Simulation summary

Calculations on the reaction Rh(CO)2⁺(g) → Rh(CO)(g) + CO⁺(g) with ωB97M-V//ωB97X-D3(BJ) (remark: not checked against measurements; a ground state's spin is unsure) yield an E_diss at 0 K of 7.79 eV.

With ωB97M-V//ωB97X-D3(BJ), we obtain for the gas-phase dissociation PO(OMe)⁺ → P(OMe)⁺ + O (remark: not checked against measurements) an E_diss at 0 K of 4.52 eV.

Calculations on the gas-phase dissociation IrCp(PH3)⁻ → Ir(PH3)⁻ + Cp with ωB97M-V//ωB97X-D3(BJ) (remark: not checked against measurements; a ground state's spin is unsure) yield an E_diss at 0 K of 3.58 eV.

Calculations on the gas-phase dissociation CrOF⁻ → CrO + F⁻ with ωB97M-V//ωB97X-D3(BJ) (remark: not checked against measurements) yield an E_diss at 0 K of 3.85 eV.

Calculations on the gas-phase dissociation Co(CO)(NO)(CNMe)⁺ → Co(NO)(CNMe) + CO⁺ (CNMe: methyl isocyanide) with ωB97M-V//ωB97X-D3(BJ) (remark: not checked against measurements; spin-contaminated) yield an E_diss at 0 K of 9.04 eV.

Calculations on the gas-phase dissociation CHF2CN⁺ → CF2CN + H⁺ (parent molecule: difluoroacetonitrile) with ωB97M-V//ωB97X-D3(BJ) (remark: not checked against measurements) yield an E_diss at 0 K of 4.52 eV.

With ωB97M-V//ωB97X-D3(BJ), we obtain for the gas-phase dissociation Ru(allyl)2(cod)⁻ (rearranged) → Ru(allyl)(cod)⁻ + allyl (cod: 1,5-cyclooctadiene) (remark: not checked against measurements; the ion is at best metastable) an E_diss at 0 K of 1.28 eV.

With ωB97M-V//ωB97X-D3(BJ), we obtain for the gas-phase dissociation AsH2Ph⁺ → AsHPh + H⁺ (remark: not checked against measurements) an E_diss at 0 K of 7.93 eV.

With ωB97M-V//ωB97X-D3(BJ), we obtain for the reaction BaH⁺(g) → Ba(g) + H⁺(g) (remark: not checked against measurements) an E_diss at 0 K of 10.78 eV.

With ωB97M-V//ωB97X-D3(BJ), we obtain for the gas-phase dissociation InMe2(NH3)⁻ (in loosely held pieces) → InMe(NH3)⁻ (as loosely held pieces) + CH3 (remark: not checked against measurements) an E_diss at 0 K of 2.29 eV.

Calculations on the gas-phase dissociation GaCl2(dmp)⁻ (rearranged) → GaCl(dmp) + Cl⁻ (dmp: 3-dimethylaminopropyl) with ωB97M-V//ωB97X-D3(BJ) (remark: not checked against measurements) yield an E_diss at 0 K of 1.23 eV.

With ωB97M-V//ωB97X-D3(BJ), we obtain for the gas-phase dissociation Sn(iPr)(NMe2)⁺ → Sn(NMe2) + iPr⁺ (remark: not checked against measurements) an E_diss at 0 K of 2.06 eV.